First-principles data

## Hf3SiO8 [P-43m]
r²SCAN results
density: 9.20 g/cm³
energy above competing phases: 69 meV/atom
cohesive energy: 7.43 eV/atom

## LiSb4Te7 [P-3m1]
r2SCAN+rVV10 results
net moment: 0.00 μB/atom